Computed values

## pilsenite (Bi₄Te₃), (112̄0)-oriented surface, 4.4 Å thick layer
SevenNet-l3i5 (machine-learned potential) results
surface formation energy: 0.2 J m⁻²

## galena (lead(II) sulfide) [#225], (110)-oriented surface, 12.5 Å thick layer
GGA-PBE results
ionization energy: 4.5 eV
expt.: PbS (Fm-3m): ionisation energy = 5 eV (photoemission threshold)